Computed values

We ran LAK on r²SCAN geometries on a Ga atom (neighbours O at 1.81, 1.82, 1.87 and 1.92 Å; nearest metal Zn at 2.88 Å; 4.72 Å from the defect) at an O vacancy (charge +1; the missing O was bonded to 1 In, 1 Ga and 1 Zn; nearest metals In at 2.3 Å, Zn at 2.6 Å, Zn at 2.8 Å, Ga at 2.9 Å and In at 3.1 Å) in amorphous InGaZnO4 of low density (5.24 g/cm³) (remark: a learned potential made the glass; it may ionize in a larger cell; this form is never the stable one in HSE06) and found that its s-projected atomic spin population (PAW sphere) is 0.004 electrons, its atomic p spin population (PAW sphere) is 0.004 electrons and its spin-up minus spin-down d occupation in the atom's PAW sphere is 0.001 electrons.